DFT results

the gas-phase ligand exchange MoO₂I₂ + HN(CH₃)₂ → MoO₂(N(CH₃)₂)I + HI was studied in transition-state theory with Eckart tunneling on ωB97M-V//ωB97X-D3(BJ) (remark: this method missed its lab check on rates), where its log10 of the fraction of collisions leading to reaction at 100 °C (high-pressure limit) equals -9.8, its log10 of the fraction of collisions leading to reaction at 200 °C (high-pressure limit) equals -8.8, its log10 of the fraction of collisions leading to reaction at 300 °C (high-pressure limit) equals -8.2 and its log10 of the fraction of collisions leading to reaction at 400 °C (high-pressure limit) equals -7.7. Within LAK with a full core hole on r²SCAN geometries, an O atom (neighbours Ga at 1.89 Å (which has 5 O), Zn at 2.05 Å (4 O), Zn at 2.15 Å (4 O), In at 2.16 Å (5 O)) in amorphous In-Ga-Zn oxide (In:Ga:Zn = 1:1:2) (defect-free, quenched sample 5, 1 eV broadening, energy scale calibrated to ZnO's measured peak) (remark: not checked against measurements; a learned potential made the glass) is found to have a cross section at the 1st of 2 maxima in the O K-edge NEXAFS spectrum of 1.16 Mb and a σ_abs at O K-edge peak 2 of 2 of 0.62 Mb. The complex formed by a substitutional Ti impurity at the Zr site and a substitutional N impurity at the O site in monoclinic zirconium dioxide (space group P2₁/c, #14) (energetically preferred configuration in each charge state) was studied in hybrid DFT (HSE06) (remark: not checked against measurements), where its defect relaxation volume in charge state -1 at EF = E_VBM equals -3.8 Å³, its relaxation volume in charge state -1 with the Fermi level at the conduction band minimum equals -3.2 Å³, its strain derivative of the defect formation energy, dE_f/dε, for biaxial tension in the (001) plane, q = -1, EF at the VBM equals 59 meV/% and its first derivative of the defect formation energy with respect to tensile strain, [100] uniaxial stress, q = -1, Fermi level pinned at the top of the valence band equals -11 meV/%. A Zn atom (bonded to 4 O; 2.34 Å from the defect) at interstitial H (charge -1; as a hydroxyl; nearest metals Zn at 2.3 Å, Zn at 2.4 Å, In at 2.5 Å, Zn at 2.7 Å and Ga at 2.8 Å) in amorphous phase of In-Ga-Zn-O with 5:1:3 cation stoichiometry was studied in DFT (r2SCAN) (remark: such values missed their lab check; a learned potential made the glass; the structure isn't a minimum in HSE06; it may ionize in a larger cell; metals trap two of the electrons, and in HSE06 such forms are almost never as stable as charge +1; includes a lasting rearrangement of the glass), where its ⁶⁷Zn NMR quadrupolar coupling parameter C_Q equals 20.6 MHz and its asymmetry ηQ of the quadrupole coupling tensor equals 0.73. Ga/Lu co-doped zinc-blende AlN (16.7% Ga and 16.7% Lu, as fractions of cation sites) (cell and ions relaxed to zero stress, single Al₃₂Ga₈Lu₈N₄₈ SQS cell) was studied in r²SCAN+rVV10 (remark: the same calculation in HSE06 missed its lab check), where its calculated electronic band gap (counting any defect levels) equals 3.48 eV. Within LAK on r²SCAN geometries, an O atom (bonded to 3 In and 1 Zn at 2.07 to 2.26 Å) in amorphous indium-zinc oxide (1:3 In:Zn) (defect-free, melt-quenched sample 6) (remark: such values missed their lab check; a learned potential made the glass) is found to have an oxygen-17 quadrupolar coupling C_Q of -2.14 MHz. a shorted FeCAP made of (001)-oriented Pca21 HfO₂ and (111)-oriented, nitrogen-terminated VN electrodes (8-cation-layer film, NaCl-type VN coherently strained to it, single domain, atomically abrupt interfaces, cubic fluorite as the polarization reference) was studied in LDA on r²SCAN+rVV10 geometries (remark: the same calculation in HSE06 missed its lab check; an electrode reconstructed), where its hole SBH at the interface on the head side of the polarization vector equals 0.49 eV. Within DFT (r2SCAN), an In atom (with a share of the trapped electrons; neighbours O at 2.09, 2.13, 2.20 and 2.20 Å; nearest metal In at 2.88 Å; 2.76 Å from the defect) at interstitial H (charge -1; as a hydroxyl; nearest metals In at 2.7 Å, In at 2.8 Å, In at 2.8 Å, In at 3.0 Å and In at 3.0 Å) in amorphous In-Ga-Zn oxide (In:Ga:Zn = 10:1:1) (remark: not checked against measurements; a learned potential made the glass; metals trap two of the electrons, and in HSE06 such forms are almost never as stable as charge +1; includes a lasting rearrangement of the glass; without the cell's charged background, about 0.2 eV higher per unit of positive charge; with the core hole its sign may differ) is found to have an In 1s binding energy shift in the initial-state approximation, relative to the In mean in the pristine film of 0.46 eV and an initial-state In 1s core-level binding energy shift relative to the same atom in the defect-free structure of 0.13 eV. Within DFT (r2SCAN), an As vacancy close to the interface between Al₂O₃ and the As-terminated In₀.₅Ga₀.₅As(001) surface (interface 1, upper (001) surface of In₀.₅Ga₀.₅As, As-terminated, adjoining Al₂O₃: site 3.8 Å within In₀.₅Ga₀.₅As, bonded to 2 Ga + 2 In) (remark: one site in one model; the defect moves or rebonds away from this site; includes a wider rearrangement of the stack; not converged with the cell's size; the same calculation in HSE06 missed its lab check) is found to have an effective correlation energy U for defect charge q = -2 of -0.43 eV. the aqueous half-reaction [Cu(C2H4NO2)2(H2O)2] + e⁻ ⇌ [Cu(C2H4NO2)2]⁻ + 2 H2O (ligand, in any protonation state: glycinate) was studied in PBE0-D3(BJ)/SMD//B3LYP-D4 with 12 explicit outer waters (remark: the method's mean absolute error on like measurements is 0.19 V), where its standard reduction potential vs. SHE equals -0.24 V. GaP:Ge (F-43m, N_Ge = 3.9×10²⁰ cm⁻³, 1.56% of P sites) (neutral dopants arranged periodically, fixed undoped r2SCAN cell, without spin-orbit interaction) was studied in TASK on r²SCAN geometries (remark: the same calculation in HSE06 missed its lab check), where its calculated energy gap change of the dopant-free host with an equal number of holes in a homogeneous neutralizing background equals 0.012 eV, its hole optical effective mass (undoped host, same hole concentration, jellium background) equals 0.424 mₑ and its unscreened plasmon energy of the undoped host at matched hole density in a homogeneous neutralizing background equals 1.12 eV. A substitutional La impurity at the C site in 4H-silicon carbide (space group P6₃mc, #186) (4H, C(h) site, q = +3, La off-center, no phonon–carrier scattering, defect density 1e20 cm⁻³, orientational average) was studied in PBEsol (partly with r²SCAN force constants) + T-matrix and Boltzmann transport (remark: the same calculation in r2SCAN missed its lab check on dopants that give free carriers; the defect's scattering is probably a little low; from a small supercell, whose images affect the defect strongly), where its LTC at 300 K with the defect modelled solely by changes in interatomic force constants equals 140 W/(m K). Within RPBE//r²SCAN+rVV10, the ligand transfer F* + B(CH3)3 → CH3* + BF(CH3)2, which hands CH3 to a top Mg atom (originally bonded to 5 F) on MgF2(110) (1.58 nm² cell) (remark: not checked against measurements) is found to have an adsorption energy E_ads prior to reaction, with negative values for exothermic adsorption of 0.23 eV, an energy of the adsorbed product state with respect to the separated reactants of 2.15 eV and an E_rxn for the most stable form of the surface found, isolated reactants to isolated products of 2.00 eV. Within ωB97M-V/SMD//B3LYP-D4, the second intermediate in the aqueous cleavage of the Si-Si bond of SiF3-SiH2CH3 (a cluster model of carbon-doped silicon) by HF2⁻ (3 further explicit waters, etchant at 1 mol/L, associative path; at this point: adduct) is found to have a Wiberg index of the scissile Si–Si bond to the leaving group of 0.82, a q_IAO(central Si) of 1.68 e and a leaving-silicon IAO charge of 0.45 e. RhCl3 adsorbed on Rh(111) precovered with 6.0 Cl per nm² (1.01 nm² cell) was studied in RPBE//rev-vdW-DF2 (remark: the same calculation in rev-vdW-DF2 missed its lab check on clean surfaces; an adsorbed state may be short-lived; it may split as it lands), where its coverage-induced change in adsorption energy from the clean surface (positive if weaker) equals 2.26 eV. Within r²SCAN molecular dynamics, one impact of a neutral 50 eV Ar atom on clean (110) surface of molybdenum (incident angle 55° (0° = normal), undeflected path 1.28 Å from one Mo and 1.59 Å from a second, both in the top layer, sample at 0 K, depths referenced to the topmost host atom, negative outward) (remark: one trajectory, not a mean) is found to have a slab KE at t = 26 fs of 0.02 eV, a slab KE at t = 30.4 fs of 0.42 eV, a slab KE at t = 33.3 fs of 2.02 eV, a slab KE at t = 44.8 fs of 5.91 eV, a slab KE at t = 63.6 fs of 3.67 eV and a slab KE at t = 86.5 fs of 3.18 eV. Within HISS, a substitutional Ti impurity at the Al site in wurtzite aluminum nitride (space group P6₃mc, #186) (μ_tot(q = 0) = 1 μB, μ_tot(q = -1) = 2 μB) is found to have a configuration coordinate displacement ΔQ for the 0/-1 transition of 1.01 amu^½ Å and a maximum displacement of any atom between the q = 0 and q = -1 geometries of 0.11 Å. the gas-phase reaction NiCl₂ + PH₃ → Ni(PH₂)Cl + HCl was studied in r²SCAN-D4//ωB97X-D3(BJ) (remark: the same calculation in ωB97M-V missed its lab check on activation energies; the saddle lies below the separated products), where its transition-state enthalpy relative to the separated reactants at 298 K for the triplet pathway equals 62.1 kJ/mol. A substitutional Cr impurity at the B site in cubic boron nitride (μ_tot(q = +1) = 2 μB, μ_tot(q = 0) = 3 μB) was studied in DD-r²SCAN (remark: such values missed their lab check), where its lattice relaxation energy in charge state +1, starting from the relaxed structure of charge state 0 equals 0.70 eV, its S (q = +1, from the q = 0 geometry) equals 9.9, its effective vibrational quantum ħΩ at charge +1 along the generalized coordinate Q between charge states +1 and 0 equals 62 meV, its lattice relaxation energy in charge state 0, starting from the relaxed structure of charge state +1 equals 0.70 eV, its S (q = 0, from the q = +1 geometry) equals 9.6 and its effective vibrational quantum ħΩ at charge 0 along the generalized coordinate Q between charge states +1 and 0 equals 64 meV. Within LC-ωPBE-D3(BJ)/SMD//B3LYP-D4 with no outer waters and a literature proton hydration energy, the aqueous equilibrium [Sn(C2H4O2)(OH)(H2O)2]⁺ ⇌ [Sn(C2H3O2)(OH)(H2O)] + H2O + H⁺ (ligand, in any protonation state: acetate) (remark: the same calculation in ωB97M-V/SMD missed its lab check; the method's mean absolute error on like measurements is 4.1 log units) is found to have an acid ionization constant (pK_a) at 25 °C of 0.6. Within DFT (r2SCAN), Si3Ge (P-4m2) with Pb on 4.17% of the Si sites (1.5×10²¹ cm⁻³) (ordered alloy, periodic array of neutral dopants, site beside 2 Si and 2 Ge, at the undoped r2SCAN lattice, site symmetry mm2, no spin-orbit coupling) (remark: not checked against measurements) is found to have a calculated forbidden energy gap of the dopant-free host of 0.553 eV. Within hybrid DFT (HSE06), interstitial Ni in 2H-molybdenum disulphide (remark: a lower state may be missing; this method missed its lab check on levels) is found to have a ZPL of the conduction-band-to-defect transition (initial charge state +1) of 0.87 eV, a classical nonradiative multiphonon (NMP) barrier for electron capture in charge state +1 of 0.78 eV and a luminescence peak if a centre of charge +1 captures an electron radiatively of 0.71 eV. Within r²SCAN with semicore states, a Zn atom (bonded to 4 O at 1.93 to 2.06 Å) in amorphous In-Zn oxide (In:Zn = 1:1) (defect-free, quenched sample 6) (remark: such values missed their lab check; a learned potential made the glass) is found to have a ⁶⁷Zn NMR quadrupolar coupling parameter C_Q of 17.6 MHz. Within r²SCAN-D4/SMD//B3LYP-D4, the aqueous reaction SiF3(Si(GeH3)(SiH3)2) + H2O → SiF3(OH) + SiH(GeH3)(SiH3)2 (undissociated molecules at 1 mol/L in pure water, no explicit solvent) (remark: checked against only a few measurements) is found to have a reaction free energy at 25 °C of -102.7 kJ/mol. An O atom (bonded to 1 Si at 1.64 Å, 1 Zr at 2.18 Å and 1 Hf at 2.27 Å; 2.9 Å from the defect's centre; 0.1 Å into the orthorhombic Hf0.5Zr0.5O2 from the interface) at an O vacancy with added Cl (charge -1; 0.1 Å into the amorphous SiO2 from the interface) in a stack of o-Hf₀.₅Zr₀.₅O₂(100) on a-SiO₂ was studied in r²SCAN ΔSCF on HSE06 geometries (remark: atoms' shifts narrowly missed their lab check; one small model of the interface; the alloy is an ordered stand-in; includes a wider rearrangement of the stack; atoms move off their sites), where its change in the same atom's O 1s binding energy on introducing the defect equals -2.18 eV. atomic B on the Si/Ti-terminated Ti5Si3(0001) surface (2.1 B atoms/nm², most stable site) was studied in r²SCAN+rVV10 on rescaled rev-vdW-DF2 geometries (remark: the same calculation in rev-vdW-DF2 missed its lab check on pure metals; the slab may have a lower magnetic state), where its ΔE_B = E(B*) + (3/2) E(H₂, gas) − E(*) − E(BH₃, gas) equals -0.37 eV. the monoanion [Co(CH₂N₅)₂(OH)(H₂O)]⁻ in water solution (tetrahedral, quartet, ligand bound by 2 ring N; ligand, in any protonation state: 5-aminotetrazolate) was studied in B3LYP-D4/C-PCM with no outer waters, where its shortest bond length from Co to the ligand's ring N equals 2.005 Å, its longest bond length from Co to the ligand's ring N equals 2.023 Å, its Co–OH bond length equals 1.908 Å and its cobalt–water bond length equals 2.077 Å. A surface Cu atom (bonded to 8 Cu, and to O of the adsorbate; 0.1 Å above the adsorbate-free surface's top heavy atom; one of 2 alike) beside intact adsorbed H2O2 on bare Cu(100) (coverage 0.99 per nm²) was studied in RPBE ΔSCF on r²SCAN+rVV10 geometries (remark: at best metastable, as a reacted form is lower), where its Cu 2p3/2 core-level binding energy relative to EF (calibrated against one experimental peak) equals 932.40 eV and its Cu 2p3/2 relative binding energy (substrate line set to zero) equals -0.41 eV. Within rev-vdW-DF2, the elementary step MoF₅* → MoF₄* + F* on the Si termination of Mo₃Si(110) at 14.8 nm⁻² H precoverage (surface cell area 1.35 nm²) (remark: the layer rearranges into a higher form than its reference, and a lower one may exist; further bonds break past the saddle) is found to have a TS Mo···F distance (bond cleavage) of 2.91 Å, a magnitude of the TS imaginary frequency with the slab atoms held fixed of 63 cm^-1, a net Bader charge on the adsorbate in the activated complex of -2.40 e and a zero-point energy contribution to the forward activation barrier of -0.02 eV. Within DFT (r2SCAN), vacancy-assisted Ge migration in tantalum mononitride (TaN) (space group P-62m, #189) (substitutional on the Ta site, paired with V_Ta) (remark: not checked against measurements; may not be converged with the cell's size; a structure wasn't relaxed in its final electronic state) is found to have a solute–vacancy binding energy (positive = attractive) of -0.29 eV. Within r²SCAN+rVV10//rev-vdW-DF2, CH₃O(ads) → HCHO(ads) + H(ads) on Al-terminated NiAl(100) (remark: not checked against measurements) is found to have a ΔrE for separately adsorbed species of -0.10 eV. Within DFT (r2SCAN), an In atom (bonded to 6 O; 3.86 Å from the defect) at an O vacancy holding one H (charge +1; as H on metal; the missing O was bonded to 1 In and 2 Ga; nearest metals Ga at 1.9 Å, Ga at 2.5 Å, In at 2.6 Å, In at 2.9 Å and Ga at 3.6 Å) in amorphous indium-gallium oxide (2:1 In:Ga) (remark: not checked against measurements; a learned potential made the glass; without the cell's charged background, about 0.2 eV higher per unit of positive charge; with the core hole its sign may differ) is found to have an In 1s binding energy shift in the initial-state approximation, relative to the In mean in the pristine film of 0.29 eV and an initial-state In 1s core-level binding energy shift relative to the same atom in the defect-free structure of 0.04 eV.